Calculated properties

With transition-state theory on ωB97M-V//r²SCAN+rVV10 with a CCSD(T) cluster correction, we obtain for the reaction O-V(NMe2)3* → O-V(NMe2)(NMeCH2)* + HNMe2 (hydrogen transfer between ligands; following O-H* + V(NMe2)4 → O-V(NMe2)3* + HNMe2; the grafted V is bonded to one O of the surface) on alpha-cristobalite SiO₂ (101) surface, single silanol coverage 4.9 /nm² (A = 1.63 nm² per surface cell) (remark: not checked against measurements; the reference surface isn't in its lowest form) a log10[k(100 °C)/s⁻¹], starting from the first state of the path of -10.1, a log10[k(200 °C)/s⁻¹], starting from the first state of the path of -5.3, a log10[k(300 °C)/s⁻¹], starting from the first state of the path of -2.2 and a log10[k(400 °C)/s⁻¹], starting from the first state of the path of 0.0.